First-principles data

[r2SCAN+rVV10] Ga₂S₃ monolayer in the α-In₂Se₃ structural family, at -1% biaxial strain, uniform polarization reversal at fixed lattice, starting with the fourfold metal below and sixfold above, s is the path length over all atoms (remark: not checked against measurements): height of the middle anion above the metals' mean at s = 0.34 Å = 0.31 Å, height of the middle anion above the metals' mean at s = 0.68 Å = 0.27 Å, height of the middle anion above the metals' mean at s = 1.02 Å = 0.22 Å, height of the middle anion above the metals' mean at s = 1.35 Å = 0.15 Å, height of the middle anion above the metals' mean at s = 1.67 Å = 0.08 Å, height of the middle anion above the metals' mean at s = 1.96 Å = 0.00 Å